Computed values

We ran AMSET without the carriers' screening of phonons (r²SCAN's bands fitted to HSE06's, with spin-orbit coupling) on AsSe2 (P21) and found that its fraction of hole scattering due to polar phonons in the pure crystal at 600 K is 91 %, its best-to-worst-axis S²σ ratio at 600 K from AMSET, at the hole concentration that maximises the best-axis S²σ is 1.6, its (S²σ)_max for hole doping along the highest-PF axis (AMSET, T = 600 K) is 10.9 μW/(cm K²), its AMSET electrical conductivity at 600 K for a hole concentration of 10¹⁹ cm⁻³ is 10 S/cm and its μ_h (p = 10¹⁹ cm⁻³, 600 K, AMSET) is 6 cm²/Vs.

When Ag2O3 (Fdd2) is calculated with DFT (r2SCAN), the heat of formation is -0.05 eV per atom. Measurements on Ag2O3 (Fdd2) find a formation enthalpy of 33.9 kJ/mol (298 K).

When GaGe2As (I-42d) is calculated with r²SCAN+rVV10, the V/N is 22.9 Å³ per atom.

When Y3InN2 (P6_3/mmc) is calculated with phonons alone in PBEsol, at 300 K, the electronic mean free path ℓ at room temperature is 7.5 nm.

We ran r²SCAN+U on NaV2O4 (C2/c) (remark: the magnetic order is undecided) and found that its magnetization M is 0.43 μ_B/atom.

We ran DFT (r2SCAN) on Nb2CuSi2 (Immm) and found that its V/N is 14.5 Å³ per atom.

We ran strained cells' stresses (r²SCAN+rVV10) on AgCuZnSiTe4 (I-4) and found that its longitudinal elastic stiffness given to AMSET is 83 GPa.

We ran r²SCAN+rVV10 on barium perchlorate (Fddd) and found that its computed E_g is 6.76 eV.